With optB88-vdW//rev-vdW-DF2, we obtain for OH* → H* + O* on C-precovered Rh(211) (7.5 C/nm²) (in-plane cell area 1.07 nm²) (remark: the same calculation in rev-vdW-DF2 missed its lab check on clean surfaces' barriers; the surface itself rearranges; the search may have missed a lower arrangement of the layer; may include a further rebuilding of the surface) an activation energy from the adsorbed reactant of 1.32 eV, a reverse Ea relative to isolated adsorbed products of 1.18 eV and a ΔEa,app (covered − clean), with gas-phase reference states of 0.62 eV.
With rev-vdW-DF2, we obtain for cleavage of Al(C2H5)2Br* into Al(C2H5)2* + Br* on a D0₂₃ ZrAl3(110) slab terminated by Al (remark: this method missed its lab check; a reactant or product has no intact minimum) an activation energy from the adsorbed reactant of 0.03 eV and a transition-state energy referenced to the vapour-phase reactant of -1.66 eV.
Calculations on the reaction Ti(CH3NCH2)(N(CH3)2)* → Ti(N(CH3)2)* + CH3NCH2* on Al-terminated Al3Ti(110) precovered with 8.6 C per nm² (in-plane cell area 1.4 nm²) with optB88-vdW//rev-vdW-DF2 (remark: the same calculation in rev-vdW-DF2 missed its lab check on clean surfaces' barriers; the surface itself rearranges; the layer rearranges into a higher form than its reference, and a lower one may exist; the layer has a lower arrangement that the search missed; the barrier may be too high, as the path starts above the reactants' lowest state; may include a further rebuilding of the surface) yield an activation energy from the adsorbed reactant of 1.59 eV.
Calculations on the reaction AlH(N(CH3)3)* → Al(N(CH3)3)* + H* on Al/Cu-terminated η2-CuAl(001) (axes b < c < a) with optB88-vdW//rev-vdW-DF2 (remark: the same calculation in rev-vdW-DF2 missed its lab check) yield an activation energy from the adsorbed reactant of 0.67 eV.
With r²SCAN+rVV10//rev-vdW-DF2, we obtain for the N2H4* → 2 NH2* step on the Mo(110) surface at an EtCp precoverage of 2.3 per nm² (in-plane cell area 1.75 nm²) (remark: the same calculation in rev-vdW-DF2 missed its lab check on clean surfaces' barriers) an activation energy from the adsorbed reactant of 0.35 eV and a reverse Ea relative to isolated adsorbed products of 3.37 eV.
Calculations on the reaction Rh(C2H4)2* → Rh(C2H4)* + C2H4* on Al/Rh-terminated RhAl(110) precovered with 5.9 AlCl per nm² (in-plane cell area 1.01 nm²) with rev-vdW-DF2 (remark: this method missed its lab check on clean surfaces' barriers; the barrier may be too high, as the path starts above the reactants' lowest state; the layer rearranges into a higher form than its reference, and a lower one may exist; the barrier may be too low, as DFT didn't follow the whole path) yield an activation energy from the adsorbed reactant of 2.73 eV and a ΔEa,app (covered − clean), with gas-phase reference states of 1.32 eV.
With optB88-vdW//rev-vdW-DF2, we obtain for the reaction Al(N(CH3)2)3* → Al(N(CH3)2)2* + N(CH3)2* on Al-terminated θ-CuAl2(001) precovered with 8.2 Cl per nm² (1.83 nm² cell) (remark: the same calculation in rev-vdW-DF2 missed its lab check on clean surfaces' barriers; the surface itself rearranges; the layer rearranges into a higher form than its reference, and a lower one may exist; getting through the layer probably has a higher barrier; only an estimate, as no saddle converged) an activation energy from the adsorbed reactant of 1.20 eV and a transition-state energy referenced to the vapour-phase reactant of 0.24 eV.
Calculations on the elementary step CH3CH2OH* → CH3CHOH* + H* on CH3-covered Ru(0001) with 5.9 preadsorbed CH3 per nm² (in-plane cell area 1.02 nm²) with r²SCAN+rVV10//rev-vdW-DF2 (remark: the same calculation in rev-vdW-DF2 missed its lab check on clean surfaces' barriers) yield an activation energy from the adsorbed reactant of 0.78 eV, a reverse Ea relative to isolated adsorbed products of 0.86 eV and a transition-state energy referenced to the vapour-phase reactant of 0.22 eV.